Simulation summary

* (110) V₈Mo₄Cr surface (space group C2/m), 7.6 Å thick film: r2SCAN surface energy σ 3.16 J m-2
* (010) Sr₅SnSe₆ surface (space group C2/m), 6.5 Å thick film: HSE06 (remark: doubtful: it includes the strain energy of another functional's geometry) surface energy σ 0.80 J m-2
* FeAl6Ge2 (space group P-62m), (10-10) surface, 5.8 Å film: PET-OMat-S (machine-learned potential) surface energy σ 0.63 J m-2
* (110) YAg₈ surface (space group I4/mmm), 6.2 Å thick film: r2SCAN surface energy σ 0.93 J m-2
* (10-11) KRuO₃ surface (space group R-3m), 8.9 Å thick film: HSE06 (remark: doubtful: it includes the strain energy of another functional's geometry) surface energy σ 0.21 J m-2
* (10-10) TaRu₅ surface (space group P-62m), 8.2 Å thick film: PBEsol surface energy σ 3.36 J m-2
* (010) ordered Cd₀.₂Zn₀.₈Te surface (space group Cm), 6.5 Å thick film: HSE06 surface energy σ 0.28 J m-2
* (11-20) Hf₆AlN surface (space group R-3), 4.1 Å thick film: r2SCAN surface energy σ 2.14 J m-2
* (100) PoGa₂Se₄ surface (space group I4/m), 11.3 Å thick film: LAK (remark: doubtful: it includes the strain energy of another functional's geometry) surface energy σ 0.28 J m-2
* (010) La₂PtSn₂ surface (space group C2/m), 7.0 Å thick film: HSE06 (remark: doubtful: it includes the strain energy of another functional's geometry) surface energy σ 1.19 J m-2
* Ta4NiP (space group P4/mcc), (101) surface, 7.6 Å film: PBEsol surface energy σ 2.78 J m-2
* Sr2SiO4 (space group Fddd), (001) surface, 9.7 Å film: SevenNet-l3i5 (machine-learned potential) surface energy σ 0.69 J m-2
* Ti2Mo5 (space group R-3m), (0001) surface, 19.1 Å film: PET-MAD-S 1.6 (machine-learned potential) surface energy σ 3.50 J m-2
* (010) Y₆GeTe₃Se₂ surface (space group C2/m), 6.2 Å thick film: WC (remark: doubtful: it includes the strain energy of another functional's geometry) surface energy σ 0.93 J m-2
* (11-20) Nb₂V₂CN₃ surface (space group P3m1), 5.8 Å thick film: r2SCAN+D3(BJ) (remark: doubtful: it includes the strain energy of another functional's geometry) surface energy σ 3.13 J m-2
* (100) BaMgAsF surface (space group P4/nmm), 6.5 Å thick film: HSE06 surface energy σ 0.79 J m-2